Task: estimate the HSE06 on HSE06+D3(BJ) geometries result for an S atom (bonded to 3 W at 2.37 Å; 3.2 Å from the defect's centre; 1.4 Å into the monolayer WS2 from the other interface) at an S vacancy (charge 0; 1.5 Å into the monolayer WS2 from the interface) in a stack of a-HfO2 on monolayer WS2 (remark: one small model of the interface).
Answer: intrinsic-atomic-orbital (IAO) charge of S (ground state) -0.17 e